Simulation summary

[r2SCAN] FLiNiO4S in P-1, #2, neutral oxygen-site vacancy (V(O)) (site 1 of 4), periodic cell with 32 atoms: net spin moment of the cell = 0.000 μB, largest spin moment on one atom = 1.726 μB
[LDA] Ge2N2O in Cm, Ta substituting for Ge, 1 in 12: net spin moment of the cell = 0.926 μB, largest spin moment on one atom = 0.491 μB
[PBEsol] stannite CdCu2SiTe4, scandium at the copper position (Sc(Cu)), 1-in-8 replacement (remark: doubtful: the moment doesn't fit the electron count, so bands are partly filled on this k-mesh): net spin moment of the cell = 0.519 μB, largest spin moment on one atom = 0.225 μB
[r2SCAN] LuO4Ta in P2_1/c, #14, neutral tantalum self-interstitial (Ta(i)), periodic cell with 48 atoms: net spin moment of the cell = 1 μB, largest spin moment on one atom = 0.202 μB
[r2SCAN] AlCoMn2 in F-43m, #216, germanium at the manganese position (Ge(Mn)) (next to 4 Co and 4 Mn), 1-in-16 replacement: net spin moment of the cell = 61 μB, largest spin moment on one atom = 3.674 μB
[SOGGA] beta-Ge3N4 in P6_3/m, #176, zinc at the germanium position (Zn(Ge)), 1-in-18 replacement (remark: doubtful: the moment doesn't fit the electron count, so bands are partly filled on this k-mesh): net spin moment of the cell = 1.667 μB, largest spin moment on one atom = 0.423 μB
[r2SCAN] GaO3Sc in R3, #146, neutral gallium self-interstitial (Ga(i)), periodic cell with 40 atoms: net spin moment of the cell = 1 μB, largest spin moment on one atom = 0.108 μB
[r2SCAN0] MoS4Se2Te2W3 in P3m1, #156, arsenic at the sulfur position (As(S)) (site 4 of 4), 1-in-16 replacement (remark: doubtful): net spin moment of the cell = 0.500 μB, largest spin moment on one atom = 0.103 μB
[PBEsol] CaPbSe4Sr2 in P2/m, #10, aluminum at the lead position (Al(Pb)), 1-in-4 replacement (remark: doubtful): net spin moment of the cell = 0.333 μB, largest spin moment on one atom = 0.121 μB
[r2SCAN] CsH2IS in P2_1/m, #11, tellurium at the iodine position (Te(I)), 1-in-6 replacement: net spin moment of the cell = 1.002 μB, largest spin moment on one atom = 0.458 μB
[r2SCAN] InNi3 in P6_3/mmc, #194, zirconium at the indium position (Zr(In)), 1-in-6 replacement (remark: doubtful): net spin moment of the cell = 3.252 μB
[LDA] Mg2O4Zr in I4_1/amd, #141, fluorine at the oxygen position (F(O)), 1-in-16 replacement: net spin moment of the cell = 1 μB, largest spin moment on one atom = 0.718 μB
[PBEsol] B2PSb in R3m, #160, neutral antimony-site vacancy (V(Sb)) (site 1 of 2), periodic cell with 32 atoms (remark: doubtful: the moment doesn't fit the electron count, so bands are partly filled on this k-mesh): net spin moment of the cell = 0.556 μB, largest spin moment on one atom = 0.178 μB
[PBEsol] Cd3S2Te2Zn in Pmm2, #25, neutral cadmium-site vacancy (V(Cd)) (next to 4 Te), periodic cell with 32 atoms (remark: doubtful): net spin moment of the cell = 0.221 μB, largest spin moment on one atom = 0.035 μB
[PBEsol] MoSSe3W, indium at the tungsten position (In(W)) in a sheet, 1-in-6 replacement (remark: doubtful): net spin moment of the cell = 0.999 μB
[PBEsol] Hf2O9Pb3Sn in P3m1, #156, neutral hafnium-site vacancy (V(Hf)) (site 2 of 2), periodic cell with 30 atoms (remark: doubtful: the moment doesn't fit the electron count, so bands are partly filled on this k-mesh): net spin moment of the cell = 2.75 μB, largest spin moment on one atom = 0.743 μB
[BEEF-vdW] AgAlS2 in P3m1, Nb substituting for Ag, 1 in 9: net spin moment of the cell = 3.987 μB, largest spin moment on one atom = 1.950 μB
[r2SCAN] AsBiMnO5 in P-1, #2, nickel at the manganese position (Ni(Mn)), 1-in-4 replacement: net spin moment of the cell = 3 μB, largest spin moment on one atom = 4.341 μB
[r2SCAN] Mg6O8Sn in Fm-3m, #225, silver at the magnesium position (Ag(Mg)), 1-in-24 replacement: net spin moment of the cell = 1 μB, largest spin moment on one atom = 0.470 μB
[SCAN+rVV10] AgBrH3N in P2_1/m, #11, carbon at the nitrogen position (C(N)), 1-in-12 replacement: net spin moment of the cell = 1 μB, largest spin moment on one atom = 0.285 μB
[r2SCAN] AlIn4P4Sb in Cm, #8, neutral indium-site vacancy (V(In)) (site 1 of 4), periodic cell with 30 atoms (remark: doubtful: the moment doesn't fit the electron count, so bands are partly filled on this k-mesh): net spin moment of the cell = 1.667 μB, largest spin moment on one atom = 0.313 μB
[PBEsol] Cd4Se6Si in Cc, #9, indium at the silicon position (In(Si)), 1-in-4 replacement (remark: doubtful): net spin moment of the cell = 0.112 μB, largest spin moment on one atom = 0.030 μB
[r2SCAN+D3(BJ)] perovskite LaNO2Zr, neutral nitrogen self-interstitial (N(i)), periodic cell with 40 atoms: net spin moment of the cell = 1 μB, largest spin moment on one atom = 0.228 μB
[PBEsol] As2Cs4Zn in R-3m, #166, neutral cesium-site vacancy (V(Cs)) (4-fold site), periodic cell with 28 atoms (remark: doubtful): net spin moment of the cell = 0.193 μB, largest spin moment on one atom = 0.011 μB